First-principles data

| Crystal | Space group | System | Functional | Remark | Result |
|---|---|---|---|---|---|
| cubic gallium(III) arsenide | - | Ti_Ga center | r²SCAN | the spin is unsure | unpaired electrons (charge +1) 0.0; unpaired electrons (charge 0) 1; unpaired electrons (charge -1) 2; local moment on the Ti atom (charge 0, in its PAW sphere) 0.87 μB; local moment on the Ti atom (charge -1, in its PAW sphere) 1.41 μB |
| zinc-blende cadmium(II) sulfide | F-43m | As_i center | r²SCAN | the spin is unsure; a lower state may be missing; the guest may have taken a host atom's site | unpaired electrons (charge +3) 0.0; unpaired electrons (charge -1) 0.0 |